Computed values

1. HfS2 [R-3m]: r2SCAN+rVV10 shifted to the HSE06 gap index of refraction at 589 nm for light polarized perpendicular to the c-axis 3.21, nc(589 nm) 2.70 [expt.: HfS2 (P-3m1): refractive index = 2.49]
2. rhombohedral YFeF6 [R-3]: r2SCAN+U bulk modulus K 9 GPa
3. monoclinic ZnNbO3F [C2/m]: r2SCAN ⟨V_Bader⟩(Zn) 9.7 Å³, ⟨V_Bader⟩(Nb) 9.7 Å³, ⟨V_Bader⟩(O) 15.5 Å³, ⟨V_Bader⟩(F) 13.0 Å³
4. monoclinic Tl2FePu3O12 [C2/m]: HSE06 theoretical bandgap energy 2.12 eV